Simulation summary

calcium ruthenium nitride Ca2RuN2 (space group C2/m, monoclinic), Ru-99 Mossbauer data | r²SCAN | isomer shift against Ru metal (Ru) 0.02 mm/s | quadrupole coupling (Ru) -1.16 mm/s | field gradient Vzz (Ru) -14.9 ×10²¹ V/m² | field gradient's asymmetry (Ru) 0.36
lithium platinum hydride Li2PtH6 (space group Fm-3m, cubic) | r²SCAN | mean Bader charge (Li) 0.91 e | mean Bader charge (Pt) -0.17 e | mean Bader charge (H) -0.28 e